Computed values

At the r²SCAN level, the La4Ga6O15(2 1 1) surface (space group Ima2) (remark: perhaps lowered by a distortion) shows an E_surf of 1.29 J/m^2. According to Slack's formula on r2SCAN's elastic constants, Hf2N2Po (space group P42/nmc) has a lattice thermal conductivity at 300 K from the Slack model of 2.7 W m-1 K-1. At the r²SCAN level, Hf4Tl2C3 (space group C2/m) shows a formation energy per atom of -0.74 eV per atom. According to r2SCAN+rVV10, MgNi8Zn11Ge4 (space group P1) has an atomic volume of 13.0 Å3/atom.